{"formula": "(0001) Sc4IrNi2 surface", "sg": "R-3m", "case": "14.4 Å film", "xc": "mBEEF", "work function [eV]": 2.71}
{"formula": "Fe2Co2Ge", "case": "film, in (0001) orientation,, about 12 Å thick (on the ordered crystal's own axes), with Ru for the outermost Fe", "xc": "PBEsol", "work function [eV]": 4.31}
{"formula": "TiW2Mn", "case": "film, in (110) orientation,, about 9 Å thick", "xc": "PBEsol", "work function [eV]": 4.78}
{"formula": "(110) ScNi5Al4 surface", "sg": "P4/mmm", "case": "4.1 Å film", "xc": "LDA", "work function [eV]": 4.38}
{"formula": "(10-10) MgScCu2 surface", "sg": "P6_3/mmc", "case": "7.6 Å film", "xc": "r2SCAN+rVV10", "work function [eV]": 3.85}
{"formula": "CrRu5", "sg": "Cm", "case": "(010) surface, 5.3 Å film", "xc": "PBEsol", "work function [eV]": 4.60}
{"formula": "IrIn3", "sg": "Cmcm", "case": "(010) surface, 9.6 Å film", "xc": "r²SCAN", "work function [eV]": 4.03}
{"formula": "(010) Ca3Pd4Sn2 surface", "sg": "C2/m", "case": "9.0 Å film", "xc": "r²SCAN", "work function [eV]": 3.92}
{"formula": "MgPtIn", "sg": "I4mm", "case": "(100) surface, 12.1 Å film", "xc": "r2SCAN+SOC", "work function [eV]": 4.01}
{"formula": "cobalt", "case": "film, in (0001) orientation,, about 10 Å thick, with Rh for the outermost Co", "xc": "HSE06", "work function [eV]": 5.25}
{"formula": "(100) Sc4Ge2O surface", "sg": "I4/mmm", "case": "6.2 Å film", "xc": "r2SCAN+rVV10", "work function [eV]": 3.51}
{"formula": "Ta4In", "sg": "C2/m", "case": "(100) surface, 6.8 Å film", "xc": "r2SCAN+SOC", "remark": "doubtful: the cells may differ in a second way, such as a distortion that only some of them made, so their differences needn't come from the stated change", "work function [eV]": 3.78}
{"formula": "(10-11) Ca3Mg4Y2 surface", "sg": "P-3m1", "case": "12.9 Å film", "xc": "PBEsol", "work function [eV]": 3.09}
{"formula": "Mn2CoSb", "sg": "F-43m", "case": "(110) surface, 4.2 Å film", "xc": "PBEsol", "work function [eV]": 4.35}
{"formula": "(001) NiAu2Sn4 surface", "sg": "C2/m", "case": "5.8 Å film", "xc": "PBEsol", "work function [eV]": 4.52}
{"formula": "(100) Cu8P surface", "sg": "I4/mmm", "case": "11.3 Å film", "xc": "r2SCAN+D3(BJ)", "work function [eV]": 4.28}
{"formula": "ZrRhPdAl", "sg": "I-4m2", "case": "(100) surface, 4.1 Å film", "xc": "r²SCAN", "work function [eV]": 3.53}
{"formula": "(100) HfVGa surface", "sg": "P4/nmm", "case": "3.7 Å film", "xc": "r²SCAN", "work function [eV]": 3.89}
{"formula": "LaPb", "sg": "I41/amd", "case": "(001) surface, 16.6 Å film", "xc": "r2SCAN+SOC", "work function [eV]": 2.89}
{"formula": "Nb4InC2P", "sg": "P-6m2", "case": "(11-20) surface, 4.8 Å film", "xc": "HSE06", "work function [eV]": 3.94}
{"formula": "As3Se4", "case": "Sb substituting for As (site 1 of 2) in a sheet, 1 in 12", "xc": "HSE06", "work function [eV]": 4.44}
{"formula": "(11-20) PtPd2Te3Se3 surface", "sg": "P3m1", "case": "7.8 Å film", "xc": "WC", "work function [eV]": 4.86}
{"formula": "Fe6Co5Ni", "case": "(10-10) film, about 10 Å thick ({211} on the underlying cubic axes)", "xc": "HSE12s", "remark": "doubtful", "work function [eV]": 3.86}
{"formula": "ZrIrPtZn", "sg": "I-4m2", "case": "(100) surface, 4.1 Å film", "xc": "PBEsol", "work function [eV]": 4.29}
{"formula": "(10-11) trititanium aluminide surface", "sg": "P6_3/mmc", "case": "10.1 Å film", "xc": "r2SCAN+D3(BJ)-ATM", "work function [eV]": 3.99}
{"formula": "barium metal", "case": "film, in (0001) orientation,, about 14 Å thick, with Sr for the outermost Ba", "xc": "HSE06", "work function [eV]": 2.40}
{"formula": "(001) PdAu2Sn2 surface", "sg": "C2/c", "case": "6.6 Å film", "xc": "rev-vdW-DF2", "work function [eV]": 4.34}
{"formula": "La2Zr3Zn2", "case": "film, in (11-20) orientation,, about 8 Å thick (on the ordered crystal's own axes), with Lu for the outermost La", "xc": "BEEF-vdW", "work function [eV]": 3.73}
{"formula": "(10-10) AuCu2Sn3 surface", "sg": "P-3m1", "case": "10.9 Å film", "xc": "PBEsol", "work function [eV]": 4.39}
{"formula": "(110) Zr3Ti2N5 surface", "sg": "I4/mmm", "case": "8.9 Å film", "xc": "PBEsol", "work function [eV]": 2.32}
{"formula": "MoCr", "case": "film, in (110) orientation,, about 10 Å thick, with Fe for the outermost Cr", "xc": "PBEsol", "work function [eV]": 4.54}
{"formula": "ZrSeTe", "sg": "Cm", "case": "two-dimensional crystal, 2 layers", "xc": "LDA", "work function [eV]": 5.24}